DFT results

amorphous In-Zn oxide (In:Zn = 5:1), 102 O atoms, defect-free, quenched sample 4 by LAK on r²SCAN geometries (remark: such values missed their lab check; a learned potential made the glass) -> overall mean magnitude of the ¹⁷O NMR quadrupolar coupling C_Q 2.80 MHz, average absolute nuclear quadrupole coupling constant (C_Q) of ¹⁷O for the 26 sites with 3-fold metal coordination 4.13 MHz, average absolute nuclear quadrupole coupling constant (C_Q) of ¹⁷O for the 74 sites with 4-fold metal coordination 2.34 MHz
amorphous In-Ga-Zn oxide (In:Ga:Zn = 1:3:6), 84 O atoms, defect-free, quenched sample 8 by r²SCAN with semicore states (remark: such values missed their lab check; a learned potential made the glass) -> overall mean magnitude of the ¹⁷O NMR quadrupolar coupling C_Q 3.74 MHz, average absolute nuclear quadrupole coupling constant (C_Q) of ¹⁷O for the 47 sites with 3-fold metal coordination 4.72 MHz, average absolute nuclear quadrupole coupling constant (C_Q) of ¹⁷O for the 37 sites with 4-fold metal coordination 2.51 MHz